Simulation summary

rev-vdW-DF2 with HSE06 band edges run on alpha-alumina in R-3c, B on the O site, atoms exchanged with reservoirs of the pure elements (remark: not checked against measurements) finished: ground-state defect charge for E_F − E_V = E_g/2 = 3 e